Simulation summary

- Si/Ce co-substituted ZrO2 (monoclinic, P21/c) with cation fractions of 3.12% and 3.12%, respectively, stress-free, one quasi-random Zr30SiCeO64 cell: r²SCAN+rVV10 mean Bader charge of Si 3.29 e, mean Bader charge of Zr 2.68 e, mean Bader charge of Ce 2.41 e, mean Bader charge of O -1.35 e